Computed values

With SevenNet-0 (machine-learned potential), we obtain for ZrHfS3O [Amm2, No. 38] (remark: doubtful: the cell and its end members may not have kept one structure) a mixing energy relative to HfZrO4 and HfZrS4 in the Cmmm structure of 46.74 meV/atom.

Calculations on ZrHfSO3 [Amm2, No. 38] with SevenNet-0 (machine-learned potential) (remark: doubtful: the cell and its end members may not have kept one structure) yield a mixing energy relative to HfZrO4 and HfZrS4 in the Cmmm structure of 89.29 meV/atom.

Calculations on HfZrS2O2 [Cmmm] with SevenNet-0 (machine-learned potential) (remark: doubtful: the cell and its end members may not have kept one structure) yield a mixing energy relative to HfZrO4 and HfZrS4 in the Cmmm structure of 73.70 meV/atom.